DFT results

Formula	Symmetry	Case	Theory	Result	experiment
La<sub>3</sub>Co<sub>4</sub>Pt<sub>2</sub>Ge<sub>6</sub>	P4mm, #99	-	GGA-PBE	cell volume per atom 18 Å³/atom	-
HfO2	P42/nmc	+1% uniaxial strain along [001], other dimensions held	GLLB-SC	calculated smallest valence-to-conduction band gap at the same k-point 7.891 eV	unstrained HfO2 (phase not stated): smallest direct gap 5.9 eV
ordered Sc<sub>0.5</sub>Al<sub>0.5</sub>N	P3m1, #156	-	optB88-vdW	cell volume per atom 12 Å³/atom	-
Pb<sub>4</sub>SnSeTe<sub>4</sub>	Imm2, #44	uniaxial [001] strain of -1.2%	GGA-PBE	hole conductivity effective mass (directional harmonic mean) 0.102 mₑ; strain-induced change in total energy 0.548 meV atom⁻¹; tension-positive uniaxial stress -0.451 GPa	-